DFT results

a-Ga-Zn-O (cation ratio Ga:Zn = 5:1), O atom (neighbours Ga at 1.86 Å (which has 4 O), Ga at 1.93 Å (3 O), Ga at 1.94 Å (5 O); 2.71 Å from the defect) at an O vacancy holding one H (charge 0; as H on metal; the missing O was bonded to 2 Ga and 1 Zn; nearest metals Ga at 1.6 Å, Zn at 2.1 Å, Ga at 2.8 Å, Ga at 3.1 Å and Ga at 3.2 Å) by HSE06 on r2SCAN geometries (remark: a learned potential made the glass; this form is never the stable one in HSE06) -> net s spin on the atom (in its PAW sphere) 0.012 electrons, net p spin on the atom (in its PAW sphere) 0.058 electrons
a-In–Ga–Zn–O with cation ratio In:Ga:Zn = 4:1:1, In atom (neighbours O at 2.07, 2.11, 2.13, 2.17, 2.19 and 2.47 Å; nearest metal In at 3.23 Å; 5.08 Å from the defect) at an O vacancy with one H 2.0 Å away (charge 0; as H on metal; the missing O was bonded to 3 In and 1 Zn; the metals nearest to the vacant site are In at 1.9 Å, Ga at 1.9 Å, In at 2.5 Å, In at 3.0 Å and Zn at 3.0 Å) by HSE06 on r2SCAN geometries (remark: a learned potential made the glass; the structure isn't a minimum in HSE06; it may ionize in a larger cell; this form is never the stable one in HSE06) -> net s spin on the atom (in its PAW sphere) 0.001 electrons, net p spin on the atom (in its PAW sphere) 0.000 electrons, net d spin on the atom (in its PAW sphere) 0.000 electrons
a-Ga-Zn-O (cation ratio Ga:Zn = 2:1), Zn atom (neighbours O at 1.92, 1.96, 2.05 and 2.08 Å; nearest metal Ga at 2.82 Å; 5.16 Å from the defect) at an O vacancy (charge +1; the missing O was bonded to 2 Ga and 1 Zn; nearest metals Ga at 1.9 Å, Zn at 2.2 Å, Ga at 2.7 Å, Ga at 3.1 Å and Ga at 3.3 Å) by HSE06 on r2SCAN geometries (remark: a learned potential made the glass; this form is never the stable one in HSE06) -> net s spin on the atom (in its PAW sphere) 0.003 electrons, net p spin on the atom (in its PAW sphere) 0.003 electrons, net d spin on the atom (in its PAW sphere) 0.001 electrons
a-In-Zn-O (cation ratio In:Zn = 1:3), Zn atom (neighbours O at 1.93, 1.94 and 2.00 Å; H at 1.61 Å; nearest metal Zn at 2.51 Å; 1.61 Å from the defect) at an O vacancy holding one H (charge 0; as H on metal; the missing O was bonded to 1 In and 3 Zn; nearest metals Zn at 1.6 Å, In at 2.1 Å, Zn at 2.1 Å, Zn at 2.1 Å and Zn at 3.1 Å) by LAK on r2SCAN geometries (remark: a learned potential made the glass; it may ionize in a larger cell; this form is never the stable one in HSE06) -> net s spin on the atom (in its PAW sphere) 0.004 electrons, net p spin on the atom (in its PAW sphere) 0.007 electrons, net d spin on the atom (in its PAW sphere) 0.010 electrons
a-In–Ga–Zn–O with cation ratio In:Ga:Zn = 1:3:2, O atom (neighbours Ga at 1.83 Å (which has 4 O), Zn at 1.97 Å (4 O), In at 2.10 Å (4 O); 3.11 Å from the defect) at an O vacancy holding one H (charge 0; as H on metal; the missing O was bonded to 1 In and 2 Ga; nearest metals Ga at 1.8 Å, Ga at 2.0 Å, In at 2.4 Å, Zn at 3.3 Å and In at 3.6 Å) by LAK on r2SCAN geometries (remark: a learned potential made the glass; this form is never the stable one in HSE06) -> net s spin on the atom (in its PAW sphere) 0.008 electrons, net p spin on the atom (in its PAW sphere) 0.063 electrons
a-In-Ga-O (cation ratio In:Ga = 2:1), O atom (neighbours Ga at 1.97 Å (which has 5 O), Ga at 1.99 Å (4 O), In at 2.20 Å (5 O), In at 2.48 Å (5 O), In at 2.55 Å (6 O); 2.31 Å from the defect) at an O vacancy with one H 2.7 Å away (charge 0; as H on metal; the missing O was bonded to 2 In and 2 Ga; the metals nearest to the vacant site are In at 1.9 Å, Ga at 2.1 Å, In at 2.2 Å, Ga at 2.5 Å and Ga at 3.6 Å) by r2SCAN meta-GGA (remark: a learned potential made the glass; this form is never the stable one in HSE06) -> net s spin on the atom (in its PAW sphere) 0.006 electrons, net p spin on the atom (in its PAW sphere) 0.082 electrons
amorphous Ga2O3, O atom (neighbours Ga at 1.84 Å (which has 3 O), Ga at 1.88 Å (5 O), Ga at 1.98 Å (3 O); 2.39 Å from the defect) at an O vacancy with one H 3.4 Å away (charge 0; as H on metal; the missing O was bonded to 3 Ga; the metals nearest to the vacant site are Ga at 2.2 Å, Ga at 2.4 Å, Ga at 2.6 Å, Ga at 3.1 Å and Ga at 3.3 Å) by HSE06 on r2SCAN geometries (remark: a learned potential made the glass; this form is never the stable one in HSE06) -> net s spin on the atom (in its PAW sphere) 0.010 electrons, net p spin on the atom (in its PAW sphere) 0.048 electrons
a-In-Ga-O (cation ratio In:Ga = 1:2), O atom (neighbours Ga at 2.01 Å (which has 5 O), Ga at 2.07 Å (4 O), Ga at 2.11 Å (3 O), In at 2.17 Å (6 O); 2.64 Å from the defect) at an O vacancy holding one H (charge 0; as H on metal; the missing O was bonded to 3 Ga; nearest metals Ga at 1.6 Å, Ga at 1.9 Å, Ga at 2.3 Å, In at 3.3 Å and In at 3.7 Å) by LAK on r2SCAN geometries (remark: a learned potential made the glass; it may ionize in a larger cell; this form is never the stable one in HSE06) -> net s spin on the atom (in its PAW sphere) 0.015 electrons, net p spin on the atom (in its PAW sphere) 0.095 electrons